{"compound": "reaction of H₃PO₄ with Si(OH)₂F–OSiH₃ (model compound for SiO₂) that cleaves the Si–O linkage in aqueous solution", "system": "4 further explicit waters, etchant at 1 mol/L, associative path", "method": "PBE0-D3(BJ)/SMD//B3LYP-D4", "remark": "this method missed its lab check", "effective activation Gibbs energy at 25 °C (maximum rise above the lowest preceding minimum, reactants included) [kJ mol⁻¹]": 59.5, "log10(k_Eyring/s⁻¹) per bond at 25 °C with 1 mol/L etchant": 2.4}
{"compound": "aqueous oxidation of the Si-Si bond of SiH2-SiH2 in the ring SiH2(SiH2)5 (a cluster model of amorphous silicon) by H2O2", "system": "3 further explicit waters, etchant at 1 mol/L, multistep oxidation", "method": "PBE0-D3(BJ)/SMD//B3LYP-D4", "remark": "this method missed its lab check", "effective activation Gibbs energy at 25 °C (maximum rise above the lowest preceding minimum, reactants included) [kJ mol⁻¹]": 114.6, "log10(k_Eyring/s⁻¹) per bond at 25 °C with 1 mol/L etchant": -7.3}
{"compound": "reaction of H₃PO₄ with Si(OH)₂F–OSi(OH)₃ (model compound for SiO₂) that cleaves the Si–O linkage in aqueous solution", "system": "1 further explicit water, etchant at 1 mol/L, an alternative to the lowest path found, associative path", "method": "ωB97M-V/SMD//B3LYP-D4", "remark": "this method missed its lab check", "effective activation Gibbs energy at 25 °C (maximum rise above the lowest preceding minimum, reactants included) [kJ mol⁻¹]": 53.9}
{"compound": "the aqueous cleavage of the Si-O bond of SiF3-OZr(OH)3 (a cluster model of a silicate of Zr) by F⁻", "system": "3 further explicit waters, etchant at 1 mol/L, an alternative to the lowest path found, associative path", "method": "PBE0-D3(BJ)/SMD//B3LYP-D4", "remark": "this method missed its lab check; the metal has fewer neighbors than in many solids, so may react far more easily than its film; the metal may hold too few waters; forms with a further bridge, which can be much lower, were left out", "effective activation Gibbs energy at 25 °C (maximum rise above the lowest preceding minimum, reactants included) [kJ mol⁻¹]": 48.7}
{"compound": "oxidation of the Si–H bond in the silicon cluster model SiH(SiH₃)₂–H by aqueous H₂O₂", "system": "6 further explicit waters, etchant at 1 mol/L, multistep oxidation", "method": "r2SCAN-D4/SMD//B3LYP-D4", "remark": "this method missed its lab check", "effective activation Gibbs energy at 25 °C (maximum rise above the lowest preceding minimum, reactants included) [kJ mol⁻¹]": 99.8, "log10(k_Eyring/s⁻¹) per bond at 25 °C with 1 mol/L etchant": -4.7}
{"compound": "aqueous Si–Si bond cleavage in SiH(OH)₂-SiH₃ (a cluster model of silicon) by H2O with the assistance of NH₃", "system": "3 further explicit waters, etchant at 1 mol/L, associative path", "method": "LC-ωPBE-D3(BJ)/SMD//B3LYP-D4", "remark": "this method missed its lab check", "effective activation Gibbs energy at 25 °C (maximum rise above the lowest preceding minimum, reactants included) [kJ mol⁻¹]": 64.0, "log10(k_Eyring/s⁻¹) per bond at 25 °C with 1 mol/L etchant": 1.6}
{"compound": "Si-Si bond of SiF₂-Si on an edge of an H-terminated ten-atom silicon cluster (a (100) surface model), oxidized by peroxyacetic acid in the presence of HF in water", "system": "3 further explicit waters, etchant at 1 mol/L, its parts already together, multistep oxidation", "method": "PBE0-D3(BJ)/SMD//B3LYP-D4", "remark": "this method missed its lab check", "effective activation Gibbs energy at 25 °C (maximum rise above the lowest preceding minimum, reactants included) [kJ mol⁻¹]": 49.1, "log10 of the per-bond transition state theory rate in s⁻¹ at 25 °C with 1 M preformed etchant complex": 4.2}
{"compound": "reaction of HCl with AlCl₂(H₂O)–PH₂ (model compound for AlP) that cleaves the Al–P linkage in aqueous solution", "system": "3 further explicit waters, etchant at 1 mol/L, its parts already together, a path on which the metal first binds the new group", "method": "ωB97M-V/SMD//B3LYP-D4", "remark": "this method missed its lab check; the metal has fewer neighbors than in many solids, so may react far more easily than its film; the metal may hold too few waters; ωB97M-V's barriers on metals are below measured ones", "effective activation Gibbs energy at 25 °C (maximum rise above the lowest preceding minimum, reactants included) [kJ mol⁻¹]": 52.4, "log10 of the per-bond transition state theory rate in s⁻¹ at 25 °C with 1 M preformed etchant complex": 3.6}
{"compound": "the aqueous cleavage of the Si-O bond of Si(OH)2F-OSi(OH)3 (a cluster model of SiO2) by acid hydrolysis with H3O⁺", "system": "1 further explicit water, etchant at 1 mol/L, associative path", "method": "r2SCAN-D4/SMD//B3LYP-D4", "remark": "this method missed its lab check; with so few waters the barrier may be far off", "effective activation Gibbs energy at 25 °C (maximum rise above the lowest preceding minimum, reactants included) [kJ mol⁻¹]": 89.2, "log10(k_Eyring/s⁻¹) per bond at 25 °C with 1 mol/L etchant": -2.8}
{"compound": "breaking by water, helped by H₃PO₄, of the Si-Si bond of an edge SiF₂-Si on a ten-atom silicon cage capped with H (a (100)-face cluster model of silicon), in aqueous solution", "system": "3 further explicit waters, etchant at 1 mol/L, an alternative to the lowest path found, associative path", "method": "r2SCAN-D4/SMD//B3LYP-D4", "remark": "this method missed its lab check", "effective activation Gibbs energy at 25 °C (maximum rise above the lowest preceding minimum, reactants included) [kJ mol⁻¹]": 78.8}
{"compound": "HF-mediated B–F bond scission of [BF₃-F]⁻ by water in aqueous medium", "system": "3 further explicit waters, etchant at 1 mol/L, an alternative to the lowest path found, dissociative path", "method": "ωB97M-V/C-PCM//B3LYP-D4", "remark": "this method missed its lab check; rough, as a constrained structure stands in for a saddle", "effective activation Gibbs energy at 25 °C (maximum rise above the lowest preceding minimum, reactants included) [kJ mol⁻¹]": 157.2}
{"compound": "Si–H bond-breaking reaction of the model silicon cluster Si(SiH₃)₃-H with HF₂⁻ in water", "system": "6 further explicit waters, etchant at 1 mol/L, an alternative to the lowest path found, direct path with no adduct", "method": "ωB97M-V/C-PCM//B3LYP-D4", "remark": "this method missed its lab check", "effective activation Gibbs energy at 25 °C (maximum rise above the lowest preceding minimum, reactants included) [kJ mol⁻¹]": 118.8}
{"compound": "In–P oxidation by H₂O₂(aq) in InP modeled as the In(OH)₂(H₂O)-PH₂ cluster", "system": "1 further explicit water, etchant at 1 mol/L, an alternative to the lowest path found, multistep oxidation", "method": "r2SCAN-D4/SMD//B3LYP-D4", "remark": "this method missed its lab check; the metal has fewer neighbors than in many solids, so may react far more easily than its film; the metal may hold too few waters; ωB97M-V's barriers on metals are below measured ones", "effective activation Gibbs energy at 25 °C (maximum rise above the lowest preceding minimum, reactants included) [kJ mol⁻¹]": 87.8}
{"compound": "Ge(SiH₃)₃-SiH₃ + OH⁻ + N(CH₃)₄⁺ reaction (aqueous, Ge-Si cleavage, SiGe cluster model)", "system": "3 further explicit waters, etchant at 1 mol/L, its parts already together, direct path with no adduct", "method": "ωB97M-V/SMD//B3LYP-D4", "remark": "this method missed its lab check; ωB97M-V's barriers for Ge and SiGe are far above those from measured etch rates", "effective activation Gibbs energy at 25 °C (maximum rise above the lowest preceding minimum, reactants included) [kJ mol⁻¹]": 127.5, "log10 of the per-bond transition state theory rate in s⁻¹ at 25 °C with 1 M preformed etchant complex": -9.5}
{"compound": "aqueous-phase hydrolysis of the Si-O linkage by water in the SiF₃-OSi(OH)₃ cluster representing SiO₂", "system": "4 further explicit waters, in pure water, associative path", "method": "ωB97M-V/C-PCM//B3LYP-D4", "remark": "this method missed its lab check", "effective activation Gibbs energy at 25 °C (maximum rise above the lowest preceding minimum, reactants included) [kJ mol⁻¹]": 40.8, "log10(k_Eyring/s⁻¹) per bond at 25 °C in pure water": 5.6}
{"compound": "the aqueous cleavage of the Si-Si bond of Si(SiH3)F2-SiH3 (a cluster model of silicon) by F⁻", "system": "4 further explicit waters, etchant at 1 mol/L, associative path", "method": "ωB97M-V/C-PCM//B3LYP-D4", "remark": "this method missed its lab check", "effective activation Gibbs energy at 25 °C (maximum rise above the lowest preceding minimum, reactants included) [kJ mol⁻¹]": 57.8, "log10(k_Eyring/s⁻¹) per bond at 25 °C with 1 mol/L etchant": 2.7}
{"compound": "Si(OH)₃–CH₃ + HF (aqueous Si–C cleavage, low-k organosilicate cluster model)", "system": "2 further explicit waters, etchant at 1 mol/L, an alternative to the lowest path found, associative path", "method": "ωB97M-V/C-PCM//B3LYP-D4", "remark": "this method missed its lab check", "effective activation Gibbs energy at 25 °C (maximum rise above the lowest preceding minimum, reactants included) [kJ mol⁻¹]": 181.7}
{"compound": "reaction of HF with YCl₂(H₂O)–OY(OH)₂(H₂O) (model compound for Y₂O₃) that cleaves the Y–O linkage in aqueous solution", "system": "3 further explicit waters, etchant at 1 mol/L, a path on which the metal first binds the new group", "method": "ωB97M-V/SMD//B3LYP-D4", "remark": "this method missed its lab check; another path, with a much lower barrier, may be taken instead; the metal has fewer neighbors than in many solids, so may react far more easily than its film; the metal may hold too few waters; ωB97M-V's barriers on metals are below measured ones; forms with a further bridge, which can be much lower, were left out", "effective activation Gibbs energy at 25 °C (maximum rise above the lowest preceding minimum, reactants included) [kJ mol⁻¹]": 54.7, "log10(k_Eyring/s⁻¹) per bond at 25 °C with 1 mol/L etchant": 3.2}
{"compound": "Si-N bond scission by aqueous HF in SiF₃-N(SiH₃)₂ (a model cluster for Si3N4)", "system": "6 further explicit waters, etchant at 1 mol/L, associative path", "method": "ωB97M-V/C-PCM//B3LYP-D4", "remark": "this method missed its lab check; ωB97M-V's Si-N barriers are far below those from measured etch rates", "effective activation Gibbs energy at 25 °C (maximum rise above the lowest preceding minimum, reactants included) [kJ mol⁻¹]": 36.0, "log10(k_Eyring/s⁻¹) per bond at 25 °C with 1 mol/L etchant": 6.5}
{"compound": "HF₂⁻ cleavage of Si-C in SiF₃-CH₂NH₂(aq), a cluster model of a low-κ film as made or after plasma", "system": "3 further explicit waters, etchant at 1 mol/L, associative path", "method": "PBE0-D3(BJ)/SMD//B3LYP-D4", "remark": "this method missed its lab check", "effective activation Gibbs energy at 25 °C (maximum rise above the lowest preceding minimum, reactants included) [kJ mol⁻¹]": 117.1, "log10(k_Eyring/s⁻¹) per bond at 25 °C with 1 mol/L etchant": -7.7}
{"compound": "the aqueous cleavage of the Si-O bond of Si(OH)F2-OSiH3 (a cluster model of SiO2) by HF", "system": "1 further explicit water, etchant at 1 mol/L, associative path", "method": "ωB97M-V/SMD//B3LYP-D4", "remark": "this method missed its lab check", "effective activation Gibbs energy at 25 °C (maximum rise above the lowest preceding minimum, reactants included) [kJ mol⁻¹]": 50.4, "log10(k_Eyring/s⁻¹) per bond at 25 °C with 1 mol/L etchant": 4.0, "log10 of the dilute-limit bimolecular TST rate constant per bond in M⁻¹ s⁻¹ at 25 °C": 4.0}
{"compound": "wet-chemical oxidation by aqueous H₂SO₅ of the Si-Si bond of SiH(OH)-Si on a Si(100)-like edge of a 10-atom Si cage cluster passivated with H", "system": "3 further explicit waters, etchant at 1 mol/L, its parts already together, multistep oxidation", "method": "LC-ωPBE-D3(BJ)/SMD//B3LYP-D4", "remark": "this method missed its lab check", "effective activation Gibbs energy at 25 °C (maximum rise above the lowest preceding minimum, reactants included) [kJ mol⁻¹]": 116.2, "log10 of the per-bond transition state theory rate in s⁻¹ at 25 °C with 1 M preformed etchant complex": -7.6}
{"compound": "silicon cluster Si(SiH₃)F₂-H: Si-H cleavage by aqueous HF₂⁻ with NH₄⁺", "system": "3 further explicit waters, etchant at 1 mol/L, its parts already together, associative path", "method": "r2SCAN-D4/SMD//B3LYP-D4", "remark": "this method missed its lab check", "effective activation Gibbs energy at 25 °C (maximum rise above the lowest preceding minimum, reactants included) [kJ mol⁻¹]": 30.8, "log10 of the per-bond transition state theory rate in s⁻¹ at 25 °C with 1 M preformed etchant complex": 7.4}
{"compound": "aqueous cleavage of the Si-O bond of Si(OH)3-OAs(OH)2 (a cluster model of arsenic-doped oxide) by HF with H3PO4", "system": "3 further explicit waters, etchant at 1 mol/L, its parts already together, associative path", "method": "PBE0-D3(BJ)/SMD//B3LYP-D4", "remark": "this method missed its lab check", "effective activation Gibbs energy at 25 °C (maximum rise above the lowest preceding minimum, reactants included) [kJ mol⁻¹]": 47.3, "log10 of the per-bond transition state theory rate in s⁻¹ at 25 °C with 1 M preformed etchant complex": 4.5}